an N vacancy near the Si3N4/GaN interface, polar faces of GaN (GaN side of interface 1, the Ga-face (0001) of GaN facing Si3N4, 3.9 Å in, 4 Ga neighbours) was studied in HSE (remark: one site in one model; a metastable level; this method missed its lab check), where its vertical trap level above EV of GaN, charge state +3 → +2 equals 1.47 eV, its relaxation energy after the vertical transition from charge +3 to +2 equals 0.95 eV and its 1D configuration coordinate offset ΔQ, charge states +3/+2 equals 4.0 amu^½ Å.
Within HSE, an N vacancy in the interfacial region of pseudomorphic Al0.25Ga0.75N on GaN(0001) (3.6 Å into GaN from interface 2, N-polarity (000-1) face of GaN touching Al0.25Ga0.75N, 4 bonds to Ga) (remark: one site in one model; a metastable level; this method missed its lab check) is found to have a vertical trap level above EV of GaN, charge state +3 → +2 of 1.49 eV, a relaxation energy after the vertical transition from charge +3 to +2 of 0.96 eV, a vertical trap level above EV of GaN, charge state +2 → +3 of -0.34 eV, a relaxation energy after the vertical transition from charge +2 to +3 of 0.87 eV and a 1D configuration coordinate offset ΔQ, charge states +3/+2 of 4.0 amu^½ Å.